{"formula": "CsK2OsO4(100)", "sg": "I-4m2", "case": "d_slab = 16.0 Å", "xc": "hybrid DFT (HSE06)", "ionization potential (IP) [eV]": 3.97}
{"formula": "GaAl2AsSb2(100)", "sg": "I-4m2", "case": "d_slab = 6.4 Å", "xc": "hybrid DFT (HSE06)", "calculated bandgap energy [eV]": 0.46}
{"formula": "calcium metavanadate", "sg": "C2/m", "case": "substitutional Cr impurity at the vanadium site (Cr_V), on 1 of 6 sublattice sites", "xc": "DFT (r2SCAN)", "net magnetic moment of the simulation cell (spin only) [μB]": 0.999, "maximum atom-resolved spin moment [μB]": 0.998}
{"formula": "TiTa5W6", "sg": "Immm", "xc": "EAM (force field)", "bulk modulus [GPa]": 234}